Task: estimate the HSE06 hybrid DFT result for CdSiP2 (I-42d).
Answer: calculated smallest direct gap 2.027 eV
Experiment gives CdSiP2 (I-42d) a smallest direct gap of 2.71 eV (300 K, reflectance spectra).